Simulation summary

Sr5Ti4O13:Pb (Ruddlesden-Popper structure, 2 Pb in place of Sr per 2 f.u.), lowest arrangement found, stress-free, space group P-1; r2SCAN+rVV10 (remark: not checked against measurements); average bond length d_av of Sr: 2.723 Å; minimum Sr bond distance d_min: 2.530 Å; effective coordination number of Sr: 10.8; max. Sr displacement from ideal site: 0.07 Å; average bond length d_av of Pb: 2.550 Å; minimum Pb bond distance d_min: 2.363 Å
perovskite SrHfO3 doped with Bi and K on the Sr site (1 and 1 per 8 formula units, respectively), lowest arrangement found, stress-free, space group Pm; r2SCAN+rVV10 (remark: not checked against measurements); average bond length d_av of Sr: 2.680 Å; minimum Sr bond distance d_min: 2.499 Å; effective coordination number of Sr: 8.2; max. Sr displacement from ideal site: 0.21 Å; average bond length d_av of Bi: 2.492 Å; minimum Bi bond distance d_min: 2.394 Å